W2MoReS8 (Imm2), -2.4% uniaxial strain along [100] by PBE+D3(BJ) => largest W–ligand distance in the first coordination shell 2.416 Å, average transverse strain 0.514 %
ordered W0.125Mo0.875 (P2/m), +2.4% biaxial strain in the (100) plane by LDA => largest W–ligand distance in the first coordination shell 2.763 Å, ε_⊥ (normal to the (100) plane) -2.252 %
W4S5Te3 (Pm), at 3 GPa by PBE+D3(BJ) => largest W–ligand distance in the first coordination shell 2.709 Å, relative change in volume ΔV/V_0 -4.766 %
W3MoSe8 (Imm2), -1% biaxial strain in the (001) plane by PBE+D3(BJ) => largest W–ligand distance in the first coordination shell 2.538 Å, ε_⊥ (normal to the (001) plane) 0.267 %